With PBEsol, we obtain for half-Heusler TiPtGe (under 12 GPa) a calculated band gap of 0.94 eV.

Calculations on BeSe (P42/mnm) (+2% uniaxial strain along [001], other dimensions held) with PBEsol0 yield a calculated band gap of 4.33 eV. As measured, unstrained BeSe (F-43m) has a band gap of 4.2 eV.